DFT results

BaPbH6 (R-3m, #166), P = 12 GPa by WC → theoretical electronic band gap 0.00 eV
ScWC2 (P63/mmc, #194) by GGA-PBEsol → theoretical electronic band gap 0.00 eV
LiAsF6 (R-3), +3% biaxial strain in the (10-10) plane, other dimensions held by HSE06@PBE → theoretical electronic band gap 7.30 eV
GeSi5 (P3m1, #156) by GGA-PBE → theoretical electronic band gap 0.57 eV
GeSi2N4 (Imma, #74) by revPBE → theoretical electronic band gap 2.02 eV
ZrGeO4 (Cmmm, #65), P = 1.5 GPa by HSE06@PBE → theoretical electronic band gap 3.26 eV
Pb2Zn2S3Se (P3m1) by GLLB-SC → theoretical electronic band gap 1.78 eV
GaAs, under +4.5% shear between [110] and [001] by HSE06@PBE → theoretical electronic band gap 1.01 eV [measured: unstrained GaAs (sphalerite, F-43m): band gap = 1.43 eV (at Γ)]